Al4AuPtSr2 in No. 38 / r²SCAN / colour CIELAB (L*): 74 / colour CIELAB (a*): 4 / colour CIELAB (b*): 3 / colour CIELAB (C*): 5
La5Pt2As in I4/mcm / r²SCAN / colour CIELAB (L*): 75 / colour CIELAB (a*): 7 / colour CIELAB (b*): 17 / colour CIELAB (C*): 18
AuPd2Mg5 in No. 55 / r²SCAN / colour CIELAB (L*): 89 / colour CIELAB (a*): -2 / colour CIELAB (b*): 6 / colour CIELAB (C*): 6
TaHfB4 in No. 191 / r²SCAN / colour CIELAB (L*): 80 / colour CIELAB (a*): -1 / colour CIELAB (b*): 11 / colour CIELAB (C*): 11
Zn4Au3MgY2 in No. 115 / r²SCAN / colour CIELAB (L*): 81 / colour CIELAB (a*): 5 / colour CIELAB (b*): 12 / colour CIELAB (C*): 13
ordered Sr0.5Ca0.5CdPb in No. 156 / r²SCAN / colour CIELAB (L*): 85 / colour CIELAB (a*): -1 / colour CIELAB (b*): 1 / colour CIELAB (C*): 2
PtNb2Ti3 in No. 65 / r²SCAN / colour CIELAB (L*): 82 / colour CIELAB (a*): -1 / colour CIELAB (b*): 4 / colour CIELAB (C*): 4
Ag3Pd2La2 in No. 12 / r²SCAN / colour CIELAB (L*): 74 / colour CIELAB (a*): 2 / colour CIELAB (b*): 6 / colour CIELAB (C*): 7